formula  theory  remark  Schottky barrier height for electrons [eV]  Schottky barrier height for holes [eV]
monolayer GaTe/AuIn2(111) interface  r2SCAN+rVV10 with HSE06 band edges  this method failed a lab check: a barrier's change between two contacts, against spectra  0.567  1.56